| compound | space group | case | theory | result |
|---|---|---|---|---|
| MgAl₂S₄ | I4̄2m | - | AM05 | E_form -1.10 eV atom⁻¹ |
| Sr₂Au₂Bi | Cmmm | (110) surface plane, t_film = 9.0 Å | optB88-vdW | calculated bandgap 0.00 eV |
| BeAg₂SiS₄ | I4̄ | - | PBEsol | calculated largest gap near E_F 2.149 eV; calculated E_LUMO − E_HOMO 2.149 eV |
| Ta3Mo | - | (100) film, about 9 Å thick ({110} on the underlying cubic axes) | PBEsol | lattice parameter a 4.547 angstrom; cell parameter along the b axis 6.518 angstrom; mean nearest-neighbor separation 2.702 angstrom; separation of the outermost nuclei along the surface normal 6.701 angstrom |